{"formula": "ZnCoTe2", "sg": "Pmmm", "xc": "PBEsol", "largest single-site spin moment (m_max) [μB]": 1.180}
{"formula": "Mn2Pb3O8", "sg": "#5", "xc": "PBE+U", "largest single-site spin moment (m_max) [μB]": 2.000}
{"formula": "Rb4Mn3ZnF12", "sg": "Im-3m", "xc": "r2SCAN", "largest single-site spin moment (m_max) [μB]": 4.620}
{"formula": "Li2MoNi3O8", "sg": "#186", "xc": "r2SCAN", "largest single-site spin moment (m_max) [μB]": 1.160}
{"formula": "Gd2O2Se", "sg": "P-3m1", "xc": "WC", "largest single-site spin moment (m_max) [μB]": 6.892}
{"formula": "Mn2FeCoP2", "sg": "#26", "xc": "PBE", "largest single-site spin moment (m_max) [μB]": 2.670}
{"formula": "FeMnSbO6", "sg": "#102", "xc": "PBE+U", "largest single-site spin moment (m_max) [μB]": 4.310}
{"formula": "Hf3VO8", "sg": "#12", "case": "uniaxially strained by +1% along [010]", "xc": "PBEsol", "largest single-site spin moment (m_max) [μB]": 0.804, "strain energy [meV/atom]": 1.101, "axial stress under uniaxial loading (tensile positive) [GPa]": 3.156}
{"formula": "CrAl2N3", "sg": "#59", "xc": "PBEsol", "remark": "not the ground state", "largest single-site spin moment (m_max) [μB]": 2.225}
{"formula": "CdMnFeO4", "sg": "#62", "xc": "PBE+U", "largest single-site spin moment (m_max) [μB]": 4.280}
{"formula": "Cs3FeF5", "sg": "P4/mbm", "xc": "PBE+U", "largest single-site spin moment (m_max) [μB]": 3.770}
{"formula": "SrLuFe2O5", "sg": "#51", "xc": "PBE+U", "largest single-site spin moment (m_max) [μB]": 4.160}